Calculated properties

Within r2SCAN+rVV10, the (100) surface of HfZrSn in P4/nmm (10.2 Å film) is found to have an E$_{vac}$ − E$_F$ of 4.0 eV.
Neutral antisite Ge on the Pd sublattice (Ge$_{Pd}$) in hexagonal PdNbGe in P$\bar{6}$2m (supercell size: 27 atoms, reference: pure elements) was studied in HSE06 hybrid DFT (remark: doubtful: it includes the strain energy of another functional's geometry), where its E$_{form}$ equals 1.6 eV.
Within GGA-PBEsol, the orthorhombic CoMo$_5$Nb$_6$(001) surface in Immm (6.7-Å-thick slab) is found to have a total magnetic moment per atom of 0.1 Bohr magnetons per atom.
A neutral H interstitial (H$_{i}$) in orthorhombic WMnGa$_2$O$_8$ in Cmmm (24-atom simulation cell) was studied in DFT-LDA, where its total magnetization of the cell equals 5.005 μ_B and its largest atomic spin magnetic moment equals 2.577 μ_B.
Ga2TeS4 in C2/m was studied in HSE06+D3(BJ) (remark: doubtful: it includes the strain energy of another functional's geometry), where its mixing energy relative to Ga$_2$Te$_5$ and Ga$_2$S$_5$ in the C2/m structure equals -152.0 meV atom⁻¹.
Within HISS, the monoclinic Cd$_4$MgSe$_2$Te$_3$(010) surface in Cm (4.5-Å-thick slab) is found to have a calculated lowest direct bandgap of 3.224 eV.
A neutral vacancy on the Fr sublattice (V$_{Fr}$) in cubic AgKFr$_2$F$_6$ in Fm$\bar{3}$m (30-atom simulation cell) was studied in HSE06 hybrid DFT (remark: doubtful: the average over energy may be far from the value at the Fermi level itself, and can even change the other way), where its density of electronic states g(E) within roughly 0.4 eV on either side of the Fermi level equals 0.278 states/eV per atom.
Within v2-sregTM, tetragonal Sn$_3$CdTe$_4$ in P4/mmm is found to have a density of electronic states g(E) within roughly 0.4 eV on either side of the Fermi level of 0.164 states/eV per atom.
Within GGA-PBEsol, neutral antisite Sn on the Ge sublattice (Sn$_{Ge}$) (site 3 of 3) in monoclinic SnGe$_3$Si$_{12}$ in Cm (supercell size: 48 atoms, reference: pure elements) is found to have an E$_{form}$ of 0.5 eV.
Within PET-OMAD-S+D3(BJ) (machine-learned potential), ZrSe5 in Cmcm is found to have a bulk modulus B of 38 GPa.
Within vdW-DF-cx, triclinic Ni$_2$B$_2$ClF$_9$ in P1 (dopant pair: middle) (remark: not the ground state; doubtful: it includes the strain energy of another functional's geometry) is found to have a pair interaction energy (negative = attractive) of -0.204 eV.
Within r2SCAN meta-GGA, Na substituting for Ti in B2 TiRu in Pm-3m (6.25% Na) is found to have an a-axis length of 3.070 angstrom, a mean dopant–neighbour distance over the 8 closest atoms of 2.733 angstrom and a relative variation of the volume per atom of 0.345 %.